Computed values

With optB88-vdW on rev-vdW-DF2 geometries, we obtain for an ordered monolayer of the carboxylic acid C7H6O2 (R-COOH → RCOO* + ½ H2, R = phenyl) on adsorbate-free Co(0001) surface (molecular coverage 3.81 nm⁻², 2 per periodic cell) (remark: this kind of calculation missed its lab check; such changes were mostly too negative; noisy by about 0.05 eV) a WF shift vs. uncoated substrate of -1.53 eV. With BEEF-vdW on rev-vdW-DF2 geometries, we obtain for an ordered monolayer of the sulfonic acid C18H38O3S (R-SO3H → RSO3* + H*, R = octadecyl, H* on a surface anion) on bare monoclinic WO3(001) (1.84 molecules per nm², 1 per cell) (remark: this kind of calculation missed its lab check; such changes were mostly too negative; protons moved, so the layer isn't quite the equation's product) a change in work function after coating, taken as the vacuum-level step with band bending neglected of -0.46 eV. Calculations on an ordered monolayer of the alcohol C18H38O (R-OH → RO* + ½ H2, R = octadecyl) on adsorbate-free W(110) surface (molecular coverage 4.72 nm⁻², 1 per periodic cell) with BEEF-vdW on rev-vdW-DF2 geometries (remark: this kind of calculation missed its lab check; such changes were mostly too negative) yield a WF shift vs. uncoated substrate of -2.32 eV. Calculations on an ordered monolayer of the thiol C12H10S (R-SH → RS* + H*, R = biphenyl-4-yl, H* on a surface anion) on bare monoclinic HfO2(001) substrate (molecular coverage 2.53 nm⁻², 2 per periodic cell) with rev-vdW-DF2 (remark: this kind of calculation missed its lab check; such changes were mostly too negative; includes a rearrangement of the surface) yield a change in work function after coating, taken as the vacuum-level step with band bending neglected of -0.58 eV. With BEEF-vdW on rev-vdW-DF2 geometries, we obtain for an ordered monolayer of the phosphonic acid C10H6F17O3P (R-PO(OH)2 → RPO3H* + ½ H2, R = 1H,1H,2H,2H-perfluorodecyl) on adsorbate-free Au(111) surface (molecular coverage 2.29 nm⁻², 1 per periodic cell) (remark: this kind of calculation missed its lab check; such changes were mostly too negative; without the herringbone reconstruction) a WF shift vs. uncoated substrate of 0.86 eV. Calculations on an ordered monolayer of the silanetriol C4H12O3Si (O-H* + R-Si(OH)3 → O-Si(OH)2R* + H2O, R = butyl) on (0001)-oriented α-Al2O3 with a hydroxylated surface (15.3 bridging OH sites/nm²) (molecular coverage 5.11 nm⁻², 1 per periodic cell) with rev-vdW-DF2 (remark: this kind of calculation missed its lab check; such changes were mostly too negative; the silanes aren't cross-linked) yield a change in work function after coating, taken as the vacuum-level step with band bending neglected of 0.94 eV. With r²SCAN+rVV10 on rev-vdW-DF2 geometries, we obtain for an ordered monolayer of the thiol C18H38S (R-SH → RS* + ½ H2, R = octadecyl) on adsorbate-free Ir(111) surface (molecular coverage 3.93 nm⁻², 1 per periodic cell) (remark: this kind of calculation missed its lab check; such changes were mostly too negative) a WF shift vs. uncoated substrate of -1.98 eV. With optB88-vdW on rev-vdW-DF2 geometries, we obtain for an ordered monolayer of the thiol C12H26S (R-SH → RS* + ½ H2, R = dodecyl) on adsorbate-free Ru(0001) surface (molecular coverage 5.29 nm⁻², 1 per periodic cell) (remark: this kind of calculation missed its lab check; such changes were mostly too negative; noisy by about 0.05 eV) a WF shift vs. uncoated substrate of -2.41 eV.